Hf4Sn3B4 (space group R3m) was studied in phonons alone in r²SCAN, at 300 K, where its electron MFP at room temperature from r²SCAN equals 19.8 nm. Within r²SCAN, of the electrons alone, at long wavelengths, RbKWO4 (space group C2/m) is found to have an index of refraction (n) of 1.600 and an optical anisotropy Δn of 0.017.